[r2SCAN-D4//ωB97X-D3(BJ)] gas-phase protolysis Ti(N(CH3)2)3Cp + HI → Ti(N(CH3)2)2CpI + HN(CH3)2 (remark: the same calculation in ωB97M-V missed its lab check on activation energies): singlet TS enthalpy at 298 K with respect to the isolated reactants (step 2 of 2) = -89.7 kJ/mol
[PBE0-D3(BJ)//ωB97X-D3(BJ)] reaction Ir(hfac)(CO)2 + N2H4 → Ir(NH2NH)(CO)2 + Hhfac in the gas phase, Hhfac: hexafluoroacetylacetone (enol), hfac: hexafluoroacetylacetonate (remark: the same calculation in ωB97M-V missed its lab check on activation energies): singlet TS enthalpy at 298 K with respect to the isolated reactants (step 2 of 2) = 13.5 kJ/mol